{"formula": "decomposition of surface-bound CF4 to surface-bound CF3 and fluorine adatom on Ru(0001)", "xc": "optB88-vdW//rev-vdW-DF2", "remark": "not checked against measurements", "energy of reaction with all species adsorbed separately [eV]": -0.71}
{"formula": "Langmuir–Hinshelwood step MoCl5* + AlH2* → MoCl4* + AlH2Cl* on Mo(110)", "xc": "r2SCAN+rVV10//rev-vdW-DF2", "remark": "this method puts whole depositions too far uphill", "energy of reaction with all species adsorbed separately [eV]": -1.12}
{"formula": "amorphous SiO2 surface with an OH density of 4.1 nm⁻²", "case": "reaction O-H* + Ru(EtCp)2 → O-Ru(EtCp)* + EtCpH (Ru(EtCp)2 = bis(ethylcyclopentadienyl)ruthenium) at a full inhibitor layer of butanoic acid (bound by nPrCOOH + OH* → C4H7O2* + H2O; 3.4 per nm²), less one molecule per cell,, 1.45 nm² cell", "xc": "r2SCAN+rVV10", "remark": "not checked against measurements; one patch of a glass that a learned potential made; the slab has a lower form", "reaction energy to the adsorbed products, relative to the separated reactants [eV]": 0.44}